## cubic KBaBi intermetallic [F-43m]
SOGGA results
electron effective mass: 0.18 m_e

## monoclinic Pb6Cd4Se4TeS5 [Pm], -3% uniaxial strain along [100]
GGA-PBEsol results
volume: 24.7 Å³/atom

## SrSbS4 [P-1]
r2SCANh results
computed band gap: 1.76 eV

## tetragonal Au3Pd intermetallic [I4/mmm], on the lattice of Au3Cu
LDA results
density of states within about 0.2 eV of the Fermi level: 0.299 states/eV per atom

## orthorhombic molybdenum zirconium vanadium selenide (Mo2ZrVSe8) [Pmm2]
r2SCAN+D3(BJ) results
formation energy: -0.84 eV/atom

## tetragonal TiGeO4 [I-4], -0.75% biaxial strain in the (001) plane
MACE-MPA-0+D3(BJ) (machine-learned potential) results
energy relative to the unstrained cell: 0.152 meV/atom
mean in-plane stress, positive in tension: -0.166 GPa

## orthorhombic BeMg3SeTe3 [Amm2]
HSE results
formation energy: -0.96 eV/atom

## hexagonal TiNi7 intermetallic [P-6m2]
AM05 results
density of states within about 0.2 eV of the Fermi level: 1.510 states/eV per atom
spin polarisation near the Fermi level: -45.60 %
largest spin moment on one atom: 0.323 μB

## hexagonal Ba2Cu2PAs [P-6m2], +1.5% biaxial strain in the (10-10) plane
GGA-PBEsol results
volume: 23.8 Å³/atom

## MgTi2O4 [Fd-3m], -1.2% biaxial strain in the (111) plane
r²SCAN results
density of states within about 0.4 eV of the Fermi level: 0.579 states/eV per atom
energy relative to the unstrained cell: 2.864 meV/atom
mean in-plane stress, positive in tension: -3.356 GPa

## hexagonal Ni7Pb intermetallic [P-6m2]
GAM results
density of states within about 0.2 eV of the Fermi level: 1.679 states/eV per atom
spin polarisation near the Fermi level: -76.43 %
largest spin moment on one atom: 0.799 μB

## tetragonal Ti2SiPTe2 [P-4m2]
rVV10 results
bulk modulus: 52 GPa